Calculated properties

r²SCAN molecular dynamics gives the recoil ejection of SiBr from the surface of Si(111), with one H on each top Si atom, then modified (H replaced by Br: 5.2 per nm²) (kick along the outward normal to the group SiBr as a whole, which has 3 Si-Si bonds to the surface and whose Si lies 2.23 Å below the highest atom, 1.15 nm² cell at 0 K, one trajectory after a recoil of 16.42 eV) a rise in potential energy 82.49 fs into the simulation of 8.99 eV and a rise in potential energy 95.69 fs into the simulation of 9.83 eV.
r²SCAN molecular dynamics gives the recoil ejection of Cl from the surface of (110)-oriented copper with 1.4 × 10¹⁴ chlorine atoms/cm² added to its bare surface (single recoil event of 4.014 eV, outermost Cl knocked outward at 0° to the surface normal, 2 Cl-Cu bonds to the substrate, 0.72 nm² supercell at 0 K) (remark: the fragment may still share charge with the slab where its flight was stopped) a rise in potential energy 13.04 fs into the simulation of 0.77 eV, a rise in potential energy 24.44 fs into the simulation of 1.59 eV, a rise in potential energy 40.91 fs into the simulation of 2.38 eV, a rise in potential energy 57.68 fs into the simulation of 2.83 eV and a rise in potential energy 81.7 fs into the simulation of 3.11 eV.